{"formula": "lithium manganese arsenide (LiMnAs)", "sg": "P4/nmm, tetragonal", "case": "(100)-oriented surface, 3.8 Å slab", "xc": "GGA-PBEsol", "remark": "not the ground state", "work function [eV]": 3.4}